Simulation summary

Sn6CuAu2Pd3 (space group P-3m1) was studied in GGA-PBE, where its E_form equals -0.33 eV atom⁻¹.

Within GGA-PBEsol, NaCr2O4 (space group Imma) (remark: not the ground state) is found to have an E_form of -1.93 eV atom⁻¹.

Within GGA-PBEsol, β-BiAsO4 is found to have an E_form of -1.39 eV atom⁻¹. In the lab, BiAsO4 (phase not stated) shows a formation enthalpy of -795.21 kJ/mol (298.15 K).

Ag2La (space group P6/mmm) was studied in MACE-MPA-0 (machine-learned potential), where its E_form equals -0.31 eV atom⁻¹.

MoHfN2 (space group P-6m2) was studied in PET-MAD-S 1.6 (machine-learned potential), where its E_form equals -1.02 eV atom⁻¹.

Within rev-vdW-DF2, MgCuO2 (space group P4mm) is found to have an E_form of -1.56 eV atom⁻¹.

PtCo3SiGe (space group Pm) was studied in r²SCAN (remark: doubtful: it includes the strain energy of another functional's geometry), where its E_form equals -0.20 eV atom⁻¹.

Within r2SCAN+rVV10, Sc4InN5 (space group Immm) is found to have an E_form of -1.80 eV atom⁻¹.

Within r2SCAN+D3(BJ), gamma-GaSe (space group R3m) is found to have an E_form of -0.68 eV atom⁻¹. Experimentally, GaSe (phase not stated) has a formation enthalpy of -38.5 kcal/mol (298 K).

AuSb2GaSe5 (space group P3m1) was studied in optB88-vdW, where its E_form equals -0.22 eV atom⁻¹.

Within SevenNet-l3i5 (machine-learned potential), Pd7Ge2Si2 (space group P3m1) is found to have an E_form of -0.45 eV atom⁻¹.

Within PBE+D3(BJ), ReMoS4 (space group R3m) is found to have an E_form of -0.68 eV atom⁻¹.